DFT results

With WC, we obtain for the (110) surface plane of SnVW (I4/mmm) (6.7 Å thick layer) (remark: doubtful) a magnetization M of 0.29 μ_B/atom.

With HSE, we obtain for CsF6KRh (P3m1) a magnetization M of 0.11 μ_B/atom.

With r2SCAN+SOC, we obtain for the (11-20) surface plane of Fe2LaSi (R3m) (5.9 Å thick layer) a magnetization M of 1.05 μ_B/atom.

With HSE, we obtain for Cd3Ce (I4/mmm) a magnetization M of 0.27 μ_B/atom.

With r2SCAN+rVV10, we obtain for Cr2NbSe6 (C2/m) a magnetization M of 0.59 μ_B/atom.

Calculations on a (001) film of AgNiO2 (roughly 7 angstroms thick, using the ordered phase's crystallographic axes, outermost silver atoms replaced by sodium) with GGA-PBEsol yield a magnetization M of 0.08 μ_B/atom.

Calculations on EuGa2Zn2 (P4/nmm) with r²SCAN yield a magnetization M of 1.38 μ_B/atom.

Calculations on the (010) surface plane of Fe4NiPd3 (C2/m) (6.8 Å thick layer) with HSE yield a magnetization M of 1.86 μ_B/atom.

With HSEsol, we obtain for CrTiCN (P4mm) a magnetization M of 0.62 μ_B/atom.

Calculations on a (11-20) film of CuFeSb (about 8 Å thick, with Pd for the outermost Cu) with GGA-PBEsol yield a magnetization M of 0.79 μ_B/atom.

With HSE, we obtain for the (001) surface plane of Au6CrPd2 (C2/m) (12.1 Å thick layer) (remark: not the ground state) a magnetization M of 0.50 μ_B/atom.

With HISS, we obtain for CuIr4Ni5Pt4 (P-1) a magnetization M of 0.68 μ_B/atom.